First-principles data

Q: What does r²SCAN give for tin incorporated on the gallium sublattice neighboring lithium incorporated on the gallium sublattice (Sn_Ga–Li_Ga) in alpha-GaN (charge -1, Cs symmetry, local vibrational mode: the 2nd highest of 9, mostly of atoms other than the defect's Li) (remark: may lie within the host's longitudinal optical band)?
A: The normalized kinetic energy distribution (KED) weight in the mode for a neighboring N atom 2.04 Å away from the defect's Li is 0.41, the proportion of the vibrational mode's kinetic energy carried by an N neighbour 2.00 Å away from the Li of the defect (greater share of 2 such neighbours) is 0.14, the proportion of the vibrational mode's kinetic energy carried by an N neighbour 2.00 Å away from the Li of the defect (lesser share of 2 such neighbours) is 0.13 and the normalized kinetic energy distribution (KED) weight in the mode for a neighboring N atom 2.03 Å away from the defect's Li is 0.03.

Task: estimate the rev-vdW-DF2//r²SCAN+rVV10 result for a neutral N atom on C's site in H-terminated diamond(110) (1.07 nm² cell) (remark: r2SCAN+rVV10 missed its lab check; a carrier lies partly on the slab's underside; its electronic state is in doubt; the deep dopant isn't neutral, so it depends on that reference).
Answer: ΔE(5→1) for segregation between atomic layers (negative if favourable) -0.38 eV, segregation energy from the fifth to the second atomic layer (negative if favorable) -0.10 eV, seg. energy (5th → 3rd atomic plane, negative if the 3rd is preferred) -0.04 eV, energy of segregation from the 5th to the 4th atomic layer (negative when favoured) -0.01 eV and segregation energy from the fifth atomic layer to the top atomic layer, with that site's H gone to the gas as ½ H2 (negative if favourable) -2.19 eV

Task: estimate the HSE06 on r²SCAN geometries result for a Zn atom (bonded to 4 O; 3.34 Å from the defect) at an O vacancy holding one H (charge -1; as H on metal; the missing O was bonded to 1 Ga and 2 Zn; nearest metals Zn at 1.2 Å, Zn at 1.8 Å, Ga at 1.9 Å, Zn at 3.3 Å and Ga at 3.8 Å) in low-density a-InGaZnO₄ (ρ = 5.53 g/cm³) (remark: such values missed their lab check; a learned potential made the glass; it may ionize in a larger cell; metals trap two of the electrons, and in HSE06 such forms are almost never as stable as charge +1).
Answer: nuclear quadrupole coupling constant C_Q of ⁶⁷Zn -29.4 MHz

Q: What does PBEsol on HSE06 geometries give for strontium incorporated on the hafnium sublattice neighboring carbon incorporated on the oxygen sublattice (Sr_Hf–C_O) in hafnium zirconium oxide (HfZrO₄) (space group No. 7) (polar orthorhombic phase, Hf and Zr in alternate (001) planes, charge -1, spin 1/2, on the O site with 2 Hf and 1 Zr at a mean 2.11 Å, about C1 symmetry, nucleus: Hf with 7 O at 1.99 to 2.60 Å and 1 C at 2.17 Å, 2.17 Å from the atom with the most spin)?
A: The Voronoi spin population of the atom is 0.021 electrons.